DFT results

The (101) face of tetragonal Zr2Ta2Rh [No. 139] (6.5 Å film) was studied in PET-OMAD-S (machine-learned potential), where its surface energy γ equals 2.1 J m-2. Within HSE06 hybrid DFT, the (11-20) face of rhombohedral SrRhZnIn [No. 160] (8.8 Å film) is found to have a work function Φ of 3.4 eV. Within r2SCAN meta-GGA, the (010) face of orthorhombic MgHgZnS3 [No. 44] (4.0 Å film) is found to have an E_vac − E_CBM of 3.8 eV. Within r2SCAN meta-GGA, the (11-20) face of rhombohedral ordered Cs0.8K0.2H [No. 166] (4.3 Å film) is found to have an ionization potential (IP) of 3.3 eV.